Computed values

Task: estimate the ωB97M-V without VV10//ωB97X-D3(BJ) result for gaseous LaCl2(OtBu) (name: (tert-butoxo)dichlorolanthanum).
Answer: dipole moment 4.43 D

Task: estimate the rev-vdW-DF2//r²SCAN+rVV10 result for a neutral Pb atom on Si's site in H-terminated Si(111) (periodic surface cell, 1.15 nm²) (remark: r2SCAN+rVV10 missed its lab check).
Answer: segregation energy from the eighth atomic layer to the top atomic layer (negative if favourable) 0.14 eV, segregation energy from the eighth atomic layer to the second atomic layer (negative if favourable) -0.08 eV, segregation energy from the eighth atomic layer to the third atomic layer (negative if favourable) -0.14 eV and segregation energy from the eighth atomic layer to the fourth atomic layer (negative if favourable) -0.03 eV

Q: What does DD-PBE0 on HSE06 geometries give for Hf-site W (W_Hf) in HZO (HfZrO4) (Pc, #7) (polar orthorhombic phase, Hf and Zr in alternate (001) planes, charge -1, spin 3/2, about C1 symmetry, nucleus: O with 2 Zr at 2.01 to 2.14 Å and 1 W at 2.06 Å, 2.06 Å from the atom with the most spin) (remark: the sign means little, as η is near 1)?
A: The quadrupole coupling eQVzz/h of ¹⁷O is -2.24 MHz.

Q: What does ωB97M-V/SMD//B3LYP-D4 give for the aqueous cleavage of the Si-Br bond of Si(SiH3)3-Br (a cluster model of silicon after a halogen's etch) by F⁻ (2 further explicit waters, etchant at 1 mol/L, associative path) (remark: this method missed its lab check; rough, as its top isn't a saddle)?
A: The gas-phase electronic part of the Gibbs energy barrier at 25 °C is -98.7 kJ/mol, the continuum solvation part of the Gibbs energy barrier at 25 °C is 71.6 kJ/mol, the zero-point part of the Gibbs energy barrier at 25 °C is 6.6 kJ/mol, the thermal enthalpy part of the Gibbs energy barrier at 25 °C is 2.9 kJ/mol and the entropic (-TΔS) part of the Gibbs energy barrier at 25 °C is 43.6 kJ/mol.

Task: estimate the DD-PBE0 result for O at an interstitial site in amorphous InGaZnO4 formed by cooling at 270 K/ps (at a site where it rests at charge 0 as a peroxide ion, with O bonded to In at 2.15 Å, In at 2.21 Å, Zn at 2.36 Å, and O bonded to Zn at 1.99 Å, Zn at 2.12 Å, Fermi level at the conduction band minimum, against ½O2) (remark: a learned potential made the glass; not checked against measurements, and a related check on crystals missed; a single hole may be bound too weakly; one site in one model; a lower form of another sort isn't counted).
Answer: formation energy (charge -1) -0.05 eV

Task: estimate the HSE06 on r²SCAN geometries result for an O atom (bonded to 1 In and 2 Ga; 2.87 Å from the defect) at an O vacancy (charge +2; the missing O was bonded to 3 Ga; nearest metals Ga at 2.4 Å, Ga at 2.8 Å, Ga at 2.9 Å, Ga at 3.2 Å and Ga at 3.3 Å) in amorphous InGaZnO_x (In/Ga/Zn molar ratio 1/4/1) (remark: such values missed their lab check; a learned potential made the glass; includes a lasting rearrangement of the glass).
Answer: quadrupole coupling C_Q of ¹⁷O 5.32 MHz

Task: estimate the rev-vdW-DF2 result for scission of SiH3CH3* into CH3* and SiH3* on Si-terminated TiSi2 (111) in the C54 structure, precovered with 8.8 Br atoms per nm² (cell cross-section 1.36 nm^2) (remark: this method missed its lab check on clean surfaces' barriers; the surface itself rearranges; an adsorbed state may be short-lived; the layer has a lower arrangement that the search missed; the search may have missed a lower arrangement of the layer; may include a further rebuilding of the surface; the layer is metastable; only an estimate, as no saddle converged).
Answer: activation barrier from the adsorbed reactant 2.13 eV

Task: estimate the r²SCAN result for C-doped InAlP2 (P-4m2, 6.25% of Al sites substituted, 6.8×10²⁰ cm⁻³) (ordered (non-random) alloy, ordered array of neutral dopants, undoped-host r2SCAN cell, site point group Cs, SOC off) (remark: not checked against measurements; another form is close in energy, and other methods may prefer it).
Answer: theoretical mean energy of the lowest majority-spin impurity band in the gap (above the valence band edge) 0.33 eV, theoretical bottom of the lowest majority-spin impurity band in the gap (above the valence band edge) 0.21 eV, theoretical top of the lowest majority-spin impurity band in the gap (above the valence band edge) 0.42 eV, filling of the lowest majority-spin impurity band in the gap 100 %, share on C of the lowest majority-spin impurity band in the gap 29 % and share on C's neighbors of the lowest majority-spin impurity band in the gap 25 %

Q: What does PBEsol ΔSCF on r²SCAN+rVV10 geometries give for a Br atom (in Br2Ti; bonded to Ti; accepting an H bond from O; one of 2 alike) of the adsorbed product of the step O-H* + O-TiBr3* → (O)2TiBr2* + HBr (earlier: TiBr4 binds at O-H and loses Br as HBr) on anatase TiO2(001) hydroxylated to 4.7 terminal OH groups/nm² (adsorption density 0.78 nm⁻²) (remark: its lab check passed, but had no case like this; the real surface's full reconstruction is left out; the product may have lower forms)?
A: The core-level Br 3d5/2 binding energy (from the vacuum level of the adsorbate-free surface, calibrated to one measured line) is 74.70 eV.

Q: What does GGA-PBEsol give for the band of the Ir-H stretch of IrH bonded to 9 Ir (one mode per cell) at the reacting site before the step C5H5* + H* → CpH (earlier: CpH dissociates at a bond to H) on bare Ir(111) (1.0 nm² cell) (remark: such values missed their lab check in r2SCAN+rVV10)?
A: The harmonic wavenumber is 2162 cm-1.

Task: estimate the PBEsol on r²SCAN+rVV10 geometries result for a free-standing (101) film of 6 cation layers cut from tetragonal (P42/nmc) ZrO2 (indexed on a 3.6 × 3.6 × 5.2 Å cell, bare, doped with 1 Ca for Zr and 1 O vacancy per 45 Å² cell, dopants in the second cation layer) (remark: the same calculation in r2SCAN+rVV10 missed its lab check; the doped film is only metastable with the dopants in the middle; includes a rearrangement of a face with the dopants in the middle).
Answer: segregation energy from the film's middle (negative if favorable) -0.796 eV per Ca

Task: estimate the optB88-vdW//rev-vdW-DF2 result for the reaction Ni(EtCp)2* + H* → Ni(EtCp)* + EtCpH* on Ni/Si-terminated NiSi(010) (axes b < a < c) (EtCpH: 1-ethylcyclopentadiene) (remark: the same calculation in rev-vdW-DF2 missed its lab check; the path may rise further; only an estimate, as no saddle converged).
Answer: activation barrier from the separately adsorbed reactants 1.33 eV

Q: What does r²SCAN+rVV10 give for a C atom (in C9H15Pt; bonded to 3 C and Pt) of the adsorbed product of the step Pt(MeCp)Me3 → C9H15Pt* + H* (Pt(MeCp)Me3 dissociates at a C-H bond of the ring's methyl) on Pt(111)-(2×2) with 0.25 ML of O in fcc sites (adsorption density 0.94 nm⁻²) (remark: the program warned about the relaxation's electronic state; the product may have lower forms)?
A: The shortest bond length C-C is 1.42 Å, the longest bond length C-C is 1.48 Å, the bond length C-Pt is 2.39 Å and the height above the adsorbate-free surface's top heavy atom is 1.3 Å.

Task: estimate the all-electron r²SCAN ΔSCF on r²SCAN+rVV10 geometries result for a C atom (bonded to 3 H and Zn; one of 2 alike) of gaseous dimethylzinc (ZnMe2) (isolated, in vacuum) (remark: its lab check passed, but lacked some of these elements).
Answer: core-level C 1s binding-energy shift (relative to C bonded to 4 H in gaseous CH4) -1.30 eV

Task: estimate the RPBE on rescaled r²SCAN geometries result for the bound Br–vacancy pair, with the vacancy on the Si site, in trimolybdenum silicide (Mo3Si) (Pm-3n, #223) (remark: not checked against measurements; the small cell strains the interstitial, raising its energy).
Answer: log10 of the vacancies per host atom needed to trap half of the Br (100 °C) -104.8, log10 of the vacancies per host atom needed to trap half of the Br (400 °C) -58.5 and log10 of the vacancies per host atom needed to trap half of the Br (800 °C) -37.0

Q: What does HSE06 give for a Si atom (bonded to 2 Si at 2.35 to 2.41 Å and 1 Ge at 2.40 Å; 2.1 Å from the defect's centre; 6.2 Å into the Si0.5Ge0.5 from the interface) at a Ge vacancy (charge -1; spin moment 1 μB; 4.9 Å into the Si0.5Ge0.5 from the interface) in a stack of coherent Si0.5Ge0.5/Si(001) heterostructure with Si0.5Ge0.5 strained to the substrate (remark: one small model of the interface)?
A: The intrinsic-atomic-orbital (IAO) charge of Si (ground state) is -0.10 e.